DFT results

| formula | symmetry | theory | remark | electronic DOS in a window of about ±0.2 eV centered on the Fermi energy [states/eV per atom] |
|---|---|---|---|---|
| InGa4As2Sb3 | R3m | PBEsol | doubtful | 0.026 |